Simulation summary

NaYS4 (P4/nbm) by r²SCAN => mass per unit volume 3.20 g/cm³, energy above the convex hull of competing phases 56 meV/atom, cohesive energy Ec 4.21 eV per atom
orthorhombic lanthanum copper oxide (LaCuO3) (Imma, orthorhombic) by r²SCAN => mass per unit volume 7.24 g/cm³, energy above the convex hull of competing phases -27 meV/atom, cohesive energy Ec 5.54 eV per atom
tetragonal sodium vanadium fluoride (NaV2F6) (P42/mnm, tetragonal) by r2SCAN+U => mass per unit volume 3.57 g/cm³, energy above the convex hull of competing phases -4 meV/atom
monoclinic sodium manganese zirconium fluoride (NaMnZr2F11) (C2/m, monoclinic) by r2SCAN+U => mass per unit volume 3.53 g/cm³, energy above the convex hull of competing phases 1 meV/atom
hexagonal calcium gold arsenide (CaAuAs) (P63/mmc, hexagonal) by r2SCAN+rVV10 => mass per unit volume 7.86 g/cm³, energy above the convex hull of competing phases -119 meV/atom, cohesive energy Ec 4.01 eV per atom, DOS(EF) 0.029 per eV per atom
triclinic rubidium thallium bromide (RbTlBr3) (P-1, triclinic) by r2SCAN+rVV10 => mass per unit volume 5.37 g/cm³, cohesive energy Ec 2.70 eV per atom
CuNi4O8 (C2/m) by r2SCAN+U => mass per unit volume 5.24 g/cm³, DOS(EF) 0.116 per eV per atom
monoclinic ordered MgGe0.5Si0.5P2 (Pc, monoclinic) by r²SCAN => mass per unit volume 2.63 g/cm³, energy above the convex hull of competing phases 3 meV/atom, cohesive energy Ec 3.65 eV per atom
monoclinic chromium iron boride (CrFeB8) (P21/c, monoclinic) by PBE => mass per unit volume 4.40 g/cm³, cohesive energy Ec 6.13 eV per atom, DOS(EF) 0.21 per eV per atom
tetragonal zirconium chromium phosphide (ZrCrP) (P4/nmm, tetragonal) by r²SCAN => mass per unit volume 6.26 g/cm³, energy above the convex hull of competing phases 33 meV/atom, cohesive energy Ec 5.19 eV per atom, DOS(EF) 0.37 per eV per atom
tetragonal Ti-Ni-Pt compound Ti2Ni5Pt (I4/mmm, tetragonal) by PBE => mass per unit volume 9.73 g/cm³, energy above the convex hull of competing phases 16 meV/atom, cohesive energy Ec 5.54 eV per atom, DOS(EF) 0.24 per eV per atom
tetragonal tantalum rhenium carbide (Ta3Re2C3) (I4/mmm, tetragonal) by PBE => mass per unit volume 16.15 g/cm³, energy above the convex hull of competing phases -46 meV/atom, cohesive energy Ec 8.45 eV per atom, DOS(EF) 0.23 per eV per atom
rhombohedral lithium lutetium sulfide (LiLuS2) (R-3m, rhombohedral) by r²SCAN => mass per unit volume 5.26 g/cm³, energy above the convex hull of competing phases -73 meV/atom, cohesive energy Ec 5.05 eV per atom
monoclinic lead chromium oxide (Pb2CrO5) (C2/m, monoclinic) by PBE => mass per unit volume 6.58 g/cm³, energy above the convex hull of competing phases -37 meV/atom, cohesive energy Ec 4.78 eV per atom [measured: density = 7.01 g/cm³ (phoenicochroite)]
rhombohedral chromium vanadium oxide (CrVO2) (R-3m, rhombohedral) by r²SCAN => mass per unit volume 4.89 g/cm³, energy above the convex hull of competing phases 138 meV/atom, cohesive energy Ec 5.49 eV per atom, DOS(EF) 0.20 per eV per atom
Ra3Ni3O8 (P-3m1) by r2SCAN+U => mass per unit volume 7.53 g/cm³, DOS(EF) 0.41 per eV per atom